PBEsol predicts that NbO7Sb3 [C2221, No. 20] has an electron band mass of 0.56 mₑ.
r2SCAN predicts that As2Ca2O7 [P-1, No. 2] has a ρ of 3.562 g/cc, an average nearest-neighbor distance of 1.801 angstrom, an a of 4.916 angstrom, a lattice constant b of 5.858 angstrom, a lattice parameter c of 11.59 angstrom and an average distance from the Ca site to its first coordination shell of 2.345 angstrom.